Simulation summary

Crystal	Space group	Theory	Result
AgTi2C	#166	r2SCAN meta-GGA	mean Bader charge (Ti) 1.48 e; mean Bader charge (Ag) -0.85 e; mean Bader charge (C) -2.10 e
Al7Zn5	#25	r2SCAN meta-GGA	mean Bader charge (Zn) -0.40 e; mean Bader charge (Al) 0.29 e
K2TeI4Cl2	#12	r2SCAN+rVV10	mean Bader charge (K) 0.87 e; mean Bader charge (Te) 1.22 e; mean Bader charge (I) -0.43 e; mean Bader charge (Cl) -0.62 e
W2RuB2	Immm	r2SCAN meta-GGA	mean Bader charge (W) 0.91 e; mean Bader charge (Ru) -0.48 e; mean Bader charge (B) -0.67 e
PtAg2Br4	#64	r2SCAN+rVV10	mean Bader charge (Ag) 0.52 e; mean Bader charge (Pt) 0.34 e; mean Bader charge (Br) -0.35 e
Sc4Mg3Se8	#12	r2SCAN meta-GGA	mean Bader charge (Mg) 1.69 e; mean Bader charge (Sc) 1.70 e; mean Bader charge (Se) -1.49 e
Y6P2SeS3	C2/m	r2SCAN meta-GGA	mean Bader charge (Y) 1.77 e; mean Bader charge (P) -2.08 e; mean Bader charge (Se) -1.54 e; mean Bader charge (S) -1.64 e
Sr3Bi2 (tristrontium dibismuthide)	#122	r2SCAN+rVV10	mean Bader charge (Sr) 1.35 e; mean Bader charge (Bi) -2.03 e
Pt2Mg9Ca	#141	r2SCAN meta-GGA	mean Bader charge (Ca) 1.37 e; mean Bader charge (Mg) 0.98 e; mean Bader charge (Pt) -4.85 e
ordered Zr0.5Ti0.5CoIrZn	#115	r2SCAN meta-GGA	mean Bader charge (Zr) 1.65 e; mean Bader charge (Ti) 1.51 e; mean Bader charge (Co) -0.24 e; mean Bader charge (Ir) -1.59 e; mean Bader charge (Zn) 0.25 e
SnErLi	#186	r2SCAN meta-GGA	mean Bader charge (Li) 0.84 e; mean Bader charge (Er) 1.46 e; mean Bader charge (Sn) -2.30 e
HfLaF7	#4	r2SCAN meta-GGA	mean Bader charge (La) 2.44 e; mean Bader charge (Hf) 2.94 e; mean Bader charge (F) -0.77 e
Ga6CuIrBa2	#166	r2SCAN meta-GGA	mean Bader charge (Ba) 1.22 e; mean Bader charge (Ir) -1.34 e; mean Bader charge (Cu) -0.47 e; mean Bader charge (Ga) -0.11 e
Y4PSe3	#139	r2SCAN meta-GGA	mean Bader charge (Y) 1.73 e; mean Bader charge (P) -2.13 e; mean Bader charge (Se) -1.60 e
GaNiMgSc	#216	r2SCAN meta-GGA	mean Bader charge (Sc) 1.43 e; mean Bader charge (Mg) 1.57 e; mean Bader charge (Ni) -1.49 e; mean Bader charge (Ga) -1.51 e
C2H8N4O4S2	#2	r2SCAN+rVV10	mean Bader charge (C) 1.30 e; mean Bader charge (H) 0.52 e; mean Bader charge (O) -1.40 e; mean Bader charge (N) -1.31 e; mean Bader charge (S) 2.03 e
SnTlBrF2	#11	r2SCAN+rVV10	mean Bader charge (Tl) 0.74 e; mean Bader charge (Sn) 1.53 e; mean Bader charge (Br) -0.67 e; mean Bader charge (F) -0.80 e
BaCa2MgCu	P4/mmm	r2SCAN meta-GGA	mean Bader charge (Ba) 0.67 e; mean Bader charge (Ca) 1.11 e; mean Bader charge (Mg) 0.64 e; mean Bader charge (Cu) -3.27 e
Ba3Ti3O6(BO3)2	P-62m	r2SCAN meta-GGA	mean Bader charge (Ba) 1.63 e; mean Bader charge (Ti) 2.37 e; mean Bader charge (B) 2.39 e; mean Bader charge (O) -1.40 e
Np3PaSr4N8	#166	r2SCAN meta-GGA	mean Bader charge (Sr) 1.41 e; mean Bader charge (Pa) 2.42 e; mean Bader charge (Np) 1.99 e; mean Bader charge (N) -1.76 e
BiNiMgLa2	#123	r2SCAN+rVV10	mean Bader charge (La) 1.22 e; mean Bader charge (Mg) 1.35 e; mean Bader charge (Ni) -2.11 e; mean Bader charge (Bi) -1.69 e
InRh6Ti5	#10	r2SCAN meta-GGA	mean Bader charge (Ti) 1.46 e; mean Bader charge (Rh) -1.27 e; mean Bader charge (In) 0.35 e
Ti6RhSe2	P-62m	r2SCAN meta-GGA	mean Bader charge (Ti) 0.99 e; mean Bader charge (Rh) -2.50 e; mean Bader charge (Se) -1.72 e
Ga2Co3Mo	#123	r2SCAN meta-GGA	mean Bader charge (Mo) 0.45 e; mean Bader charge (Co) -0.33 e; mean Bader charge (Ga) 0.27 e